* the reaction MoCp2Cl2* + Si* → MoCp2Cl* + SiCl* on Mo(110): harmonic transition-state theory on rev-vdW-DF2 (remark: this method missed its lab check on barriers; an adsorbate's ring lies on the surface, and has nearly left its metal; the barrier may be too low, as DFT didn't follow the whole path; the barrier may be far too high, as the path may not begin at the reactant's lowest pose) lg(k_rev/s⁻¹) at 300 °C, site-normalised, unit coverages -20.5
* amorphous In-Ga-Zn-O (In:Ga:Zn = 2:1:1), Ga atom (with a share of the trapped electrons; neighbours O at 1.89, 1.94 and 2.01 Å; nearest metal Zn at 2.47 Å; 1.8 Å from the defect) at an O vacancy holding one H (charge -1; as H on metal; the missing O was bonded to 1 In, 1 Ga and 1 Zn; nearest metals Zn at 1.5 Å, Ga at 1.8 Å, In at 2.0 Å, Ga at 2.7 Å and Zn at 3.5 Å): HSE06 ΔSCF on r²SCAN geometries (remark: not checked against measurements; a learned potential made the glass; the structure isn't a minimum in HSE06; it may ionize in a larger cell; metals trap two of the electrons, and in HSE06 such forms are almost never as stable as charge +1; without the cell's charged background, about 0.2 eV higher per unit of positive charge) XPS chemical shift ΔEb of the Ga 2p level relative to its mean in the defect-free film -0.42 eV
* non-crystalline InGaZnO4 carrying 6.9 OH per nm² of surface, surface Zn atom (bonded to 4 O; 2.6 Å below the adsorbate-free surface's top heavy atom) beside reacted Zr(NEtMe)4 (turned into C12H33N4Zr (with H from the slab, on Ga and O)), coverage = 0.43/nm2: PBEsol ΔSCF on r²SCAN+rVV10 geometries (remark: its lab check passed, but had no case like this; one small patch, and a learned potential made the glass; the surface is metastable, as it has a lower form; other products may be lower) zinc 2p3/2 core-electron binding energy shift (ΔCEBE) from the same level in the substrate 0.25 eV
* bixbyite diindium trioxide, Ru substituting for In (RuIn), charge +1, spin 1, on the In site with 6 O at a mean 2.18 Å, about Ci symmetry, nucleus: O with 1 Ru at 1.97 Å and 3 In at 2.22 to 2.30 Å, 1.97 Å from the atom with the most spin, mean of 2 alike: r²SCAN on HSE06 geometries (remark: in a test radical the isotropic part was over 25% off the all-electron value) isotropic hyperfine interaction with the oxygen-17 nucleus -7.40 MHz, axial component of the ¹⁷O hyperfine tensor, (A∥ − A_iso)/2 4.34 MHz
* Si(OSiH3)2(SiH3)-H + H2O (aq, H3PO4-assisted), Si-H bond cleavage (native oxide of Si cluster), 3 added explicit waters, c(etchant) = 1 mol/L, associative path instead of the lowest path located: ωB97M-V/SMD//B3LYP-D4 (remark: this method missed its lab check) largest free energy barrier at 25 °C measured from the reactants or any preceding minimum 106.2 kJ mol⁻¹
* substitutional Mg on an Hf site near the amorphous HfO2/amorphous SiO2 interface, 0.2 Å from interface 2 in a-SiO2, coordinated by 7 O: DFT-HSE06 (remark: one site in one model; this method missed its lab check) isotropic 17O hyperfine parameter at the most spin-polarized atom in charge state -1 -46.8 MHz
* reaction SiCl4* → SiCl3* + Cl* on Ni-terminated δ-Ni2Si(100) (axes b < a < c) precovered with 5.7 Cl per nm², periodic surface cell of 1.05 square nanometres: rev-vdW-DF2 (remark: this method missed its lab check on clean surfaces' barriers; DFT didn't follow the whole path; the clean surface's value is doubtful) ETS(covered) − ETS(clean), both relative to the gas phase 0.58 eV
* a bilayer of H-WSTe (S-W-Te from the bottom) on H-WSTe (Te-W-S from the bottom) in AbA BcB stacking, sites lettered from the bottom, anions in capitals: HSE06 on r²SCAN+rVV10 geometries (remark: not checked against measurements) VB splitting at K (top two bands) 71 meV, difference in mean electrostatic potential at the atomic sites (upper layer minus lower) -70.2 mV
* interfacial P at coincident W(001)/TiN(001), most open W site substituted (one solute per 0.80 nm²), 8:9 commensurate cells, misorientation 45°, TiN strains -0.2% and -0.2%: DFT-r2SCAN (remark: not checked against measurements; an idealized interface, with no sites tried inside the TiN) dopant or impurity segregation energy, bulk W substitutional site as zero (negative if trapped) -1.35 eV
* CHCHCHC adsorbed on the Ru/Si-terminated (110) facet of RuSi with CsCl-type structure at an Si precoverage of 14.4 per nm², periodic surface cell of 0.97 square nanometres: rev-vdW-DF2 (remark: the surface itself rearranges) d_min(C–Si), adsorbate C to surface Si 1.85 Å, r_max(C–C), adsorbate-internal bonds 1.47 Å, maximum C-H bond length within the adsorbate 1.10 Å
* molybdenum at a Σ = 27 (115)[1-10] symmetrical tilt boundary in an fcc copper bicrystal, solute coverage of one atom per 1.00 nm²: DFT-r2SCAN (remark: only its sign was checked against measurements) Rice-Wang change in cleavage work per impurity atom (negative when embrittling), impurity at its minimum-energy site on either cleaved surface 0.28 eV, segregation-induced change in ideal work of fracture per unit area, solute at its most stable site on either fracture surface 0.05 J m⁻²
* hexagonal gallium mononitride, Mn substituting for Ga complexed with B substituting for Ga (MnGa–BGa), charge +2, spin 1, about Cs symmetry, nucleus: N with 1 Mn at 1.69 Å and 2 Ga at 2.00 Å, 1.69 Å from the atom with the most spin: r²SCAN on HSE06 geometries e²Qq/h (¹⁴N) 0.77 MHz, net spin within the atom's Voronoi cell -0.010 electrons
* Hg-doped GaN (P63mc, 6.25% of Ga sites substituted, 2.7×10²¹ cm⁻³), periodically repeated neutral dopants, lattice constants fixed at the undoped r2SCAN values, no SOC: DFT-r2SCAN (remark: not checked against measurements; the valence band edge is ill-defined) calculated second-lowest minority-spin in-gap impurity band, mean energy above the VBM 0.60 eV, calculated lowest energy of the second-lowest minority-spin intragap impurity band above the VB edge 0.22 eV, calculated upper band edge of the second-lowest minority-spin defect band in the gap, relative to the valence band top 0.85 eV, occupation of the second-lowest minority-spin in-gap impurity band 15 %, Hg-projected weight of the second-lowest minority-spin IB in the gap 20 %, weight of the second-lowest minority-spin in-gap impurity band on the atoms neighboring Hg 63 %
* 4H-carborundum, Cl substituting for C complexed with a C-on-Si antisite defect (ClC–CSi), at the h site of C and the k site of Si, spin moment 1 μB in charge state 0 and 0 μB in charge state -1: DFT-HSE06 (remark: the same atoms are lower as another defect; depends on the cell's size; such values missed their lab check) ΔE_rel at q = 0, initial geometry q = -1 0.55 eV, HR factor, q = 0, starting at the q = -1 geometry 8.9, effective vibrational energy ħΩ of the charge 0 state along the 0/-1 configuration coordinate 57 meV, ΔE_rel at q = -1, initial geometry q = 0 0.43 eV, HR factor, q = -1, starting at the q = 0 geometry 6.6, effective vibrational energy ħΩ of the charge -1 state along the 0/-1 configuration coordinate 59 meV
* hafnium zirconate [P-1], In substituting for Hf (InHf), atomically ordered alloy: DFT-HSE06 (remark: this charge state isn't settled) closest indium–oxygen distance, charge state +3 2.07 Å, displacement of In from the lattice site in charge state +3 0.26 Å
* ligand redistribution B(CH3)3(g) + GeH4(g) → BH(CH3)2(g) + GeH3CH3(g): ωB97X-D3(BJ) first reactant's reacting B–C bond length 1.58 Å, BO_Mayer(B–C) of the reacting bond in reactant 1 1.19, Hirshfeld charge q_B in reactant 1 0.20 e, r(Ge-H) for the reacting bond of reactant 2 1.53 Å, MBO of the reacting Ge–H bond in reactant 2 0.96, q(Ge) (Hirshfeld, second reactant) 0.24 e